* full-Heusler YPd2Pb: r2SCAN meta-GGA α_sol (flat surface) 41 %, quasi-static Q_LSPR (−ε1/ε2) at 633 nm 0.86, reflectivity R(λ = 633 nm) 66 %, visible light transmittance of a film 10 nm thick 48 %
* ZrSiSb (space group #129): r²SCAN+rVV10 α_sol (flat surface) 50 %, quasi-static Q_LSPR (−ε1/ε2) at 633 nm 0.00, reflectivity R(λ = 633 nm) 44 %
* CaCdSn (space group #189), wavelength: 633, thickness: 10: r2SCAN meta-GGA α_sol (flat surface) 43 %, visible light transmittance of a film 10 nm thick 15 %, width of the photon-energy range with indefinite permittivity 0.00 eV, variation of reflectance R with polarisation at 633 nm 6 points
* Na3Li2Hg3 (space group #193): r2SCAN meta-GGA α_sol (flat surface) 19 %, quasi-static Q_LSPR (−ε1/ε2) at 633 nm 1.79, reflectivity R(λ = 633 nm) 79 %, visible light transmittance of a film 10 nm thick 44 %, variation of reflectance R with polarisation at 633 nm 13 points, second-highest principal plasma energy divided by the highest 0.73
* TaTe3 (space group #11): r²SCAN+rVV10 α_sol (flat surface) 53 %, quasi-static Q_LSPR (−ε1/ε2) at 633 nm 0.00, reflectivity R(λ = 633 nm) 46 %, visible light transmittance of a film 10 nm thick 35 %, variation of reflectance R with polarisation at 633 nm 22 points
* ThSnAs (space group #129): r²SCAN+rVV10 α_sol (flat surface) 44 %, quasi-static Q_LSPR (−ε1/ε2) at 1550 nm 1.34, reflectivity R(λ = 1550 nm) 84 %, visible light transmittance of a film 10 nm thick 24 %, variation of reflectance R with polarisation at 1550 nm 7 points, second-highest principal plasma energy divided by the highest 1
* β-lithium aluminide (space group #227): r2SCAN meta-GGA α_sol (flat surface) 40 %, quasi-static Q_LSPR (−ε1/ε2) at 633 nm 0.00, reflectivity R(λ = 633 nm) 63 %, visible light transmittance of a film 10 nm thick 9 %, variation of reflectance R with polarisation at 633 nm 0 points, second-highest principal plasma energy divided by the highest 1
* Mg7Pt2C (space group #139): r2SCAN meta-GGA α_sol (flat surface) 24 %, quasi-static Q_LSPR (−ε1/ε2) at 532 nm 1.42, reflectivity R(λ = 532 nm) 76 %, visible light transmittance of a film 10 nm thick 24 %